{"formula": "transition state 2 of the aqueous-phase Al(OH)₂(H₂O)-PH₂ + HCl reaction (Al–P scission, cluster model of AlP)", "case": "3 further explicit waters, etchant at 1 mol/L, its parts already together, a path on which the metal first binds the new group; at this point: H transfer", "xc": "ωB97M-V/SMD//B3LYP-D4", "Al-P Wiberg bond order (bond to the leaving group)": 0.67, "IAO atomic charge at the Al centre [e]": 1.23, "IAO charge on the leaving P [e]": -0.12}